Simulation summary

KZn4As3 (P4/mmm)
functional: DFT-PBEsol
formation energy: -0.3 eV/atom